Computed values

Compound; Symmetry; Theory; Result
CrB-type nickel monoboride; -; PBEsol; D(E) averaged from about 0.4 eV below to about 0.4 eV above EF 0.309 states/eV per atom
Sr2ZnO3; C2/c; TASK; computed band gap Eg 4.38 eV